First-principles data

Compound  System  Theory  Remark  Result
pristine RuAl (110) facet  Si atom (bonded to 2 H and 2 N, and to 2 Ru of the surface) of intact adsorbed SiH2(NMe2)2, surface concentration Γ = 1.00 nm⁻²  PBEsol ΔSCF on r²SCAN+rVV10 geometries  not checked against measurements; at best metastable, as a reacted form is lower  core-level Si 2p3/2 binding-energy shift (relative to Si bonded to 2 H and 2 N in gaseous SiH2(NMe2)2, after adding the adsorbate-free surface's work function) -1.48 eV
amorphous HfO2 film with TiN(001) top and bottom electrodes and 5.2 × 10¹⁴ cm⁻² of extra oxygen  Ti atom (bonded to 5 O at 1.86 to 2.17 Å and 1 N at 2.24 Å; 4.7 Å from the defect's centre; 2.2 Å into the amorphous HfO2 from the electrode's outer plane) at F on N's site (in the electrode's outer plane) in a stack  LAK ΔSCF on r²SCAN geometries  atoms' shifts narrowly missed their lab check; one small model of the interface; the stack has a lower, rebuilt form; includes a wider rearrangement of the stack; atoms move off their sites; a final state screened by an electron from the metal, up to 1 eV under the poorly screened one  Ti 2p chemical shift relative to the same atom in the absence of the defect 0.42 eV